Simulation summary

We ran PBEsol+D3 on MgCdZn2O4 (space group Amm2) and found that its V/N is 13.2 A^3/atom.

We ran PBEsol on V2NbN3 (space group P-6) and found that its V/N is 9.9 A^3/atom.

We ran LAK on Ni5Cu3Sn4 (space group P3m1) and found that its DOS within ~0.4 eV of EF is 0.360 states/eV per atom.

When CuIr (space group P-3m1) is calculated with MACE-MPA-0 (machine-learned potential), the softest optical mode frequency at q = 0 (negative if unstable) is 43.30 cm⁻¹.

When NbWS4 (space group P-6m2) (shear strain of +2.25% between the [1-100] and [11-20] directions) is calculated with GFN1-xTB (tight binding), the DOS within ~0.2 eV of EF is 0.737 states/eV per atom, the energy difference ΔE with respect to the unstrained lattice is 1.469 meV per atom and the shearing stress (τ) is 1.277 GPa.

When PbHg2S2Se (space group P3m1) is calculated with PET-MAD-S 1.6 (machine-learned potential), the E_f is -0.30 eV atom⁻¹.

We ran LDA on ZrReS2Te2 (space group P-6m2) and found that its DOS within ~0.2 eV of EF is 0.966 states/eV per atom.

When PdAu (space group R-3m) (+1.2% uniaxial deformation along [1-100]) is calculated with rev-vdW-DF2 (remark: doubtful: the average over energy may be far from the value at the Fermi level itself, and can even change the other way), the DOS within ~0.2 eV of EF is 0.675 states/eV per atom.

We ran MACE-MPA-0 (machine-learned potential) on Ba2TiSnO6 (space group Pmm2) (-1.2% biaxial strain in the (100) plane) and found that its energy difference ΔE with respect to the unstrained lattice is 3.129 meV per atom and its avg. in-plane stress (+ = tension) is -3.083 GPa.

We ran MACE-MPA-0 (machine-learned potential) on Co2NiCu2 (space group Imm2) (+1% biaxial strain in the (010) plane) and found that its energy difference ΔE with respect to the unstrained lattice is 1.633 meV per atom and its avg. in-plane stress (+ = tension) is 2.245 GPa.

We ran AM05 on C40 NbSi2 (+3% strain along the [1-100] axis, no transverse cell relaxation) and found that its DOS within ~0.2 eV of EF is 0.382 states/eV per atom.

We ran PBE+D3(BJ) on LaLuAl2O6 (space group P4/nbm) and found that its directional harmonic mean hole mass ⟨1/mh*⟩⁻¹ is 1.099 m₀.

We ran HSE06@PBE on In2GaAlN4 (space group Aem2) and found that its calculated E_gap is 1.82 eV.

We ran r2SCAN on MgZnO2 (space group C2/m) (+1% uniaxial strain along [010]) and found that its cell parameter a is 15.52 angstrom, its cell length b is 3.028 angstrom, its lattice parameter c is 5.169 angstrom, its density is 5.283 g/cm³, its average nearest-neighbor distance ⟨dNN⟩ is 2.105 angstrom and its shortest center-to-vertex distance in the Zn coordination polyhedron is 2.107 angstrom.

When NiSi (space group Fm-3m) is calculated with GFN1-xTB (tight binding), the ΔE relative to Pnma is 171.1 meV per atom.

We ran Stillinger-Weber (force field) on Cd3ZnSeTe3 (space group R3m) and found that its elastic stiffness constant C44 is 19.21 GPa, its Hill-averaged Poisson ratio is 0.300, its polycrystalline longitudinal sound velocity is 3.652 km s⁻¹, its transverse elastic wave velocity in the polycrystal is 1.952 km s⁻¹ and its Debye temperature ΘD from the average sound velocity is 206.9 K.